Simulation summary

Calculations on a-HfO2/a-InGa3Zn2O8 interface with a nearby oxygen vacancy (5.0 Å from interface 2 in a-InGa3Zn2O8, coordinated by 2 Ga and 1 In) with HSE06 hybrid DFT (remark: one site in one model; shallow levels aren't counted; a nearby site is lower; a lower state of another sort isn't counted; includes a wider rearrangement of the stack; a lower structure may be missing) yield a Fermi-level-independent charge state in the band gap of amorphous InGa3Zn2O8 of 2 e.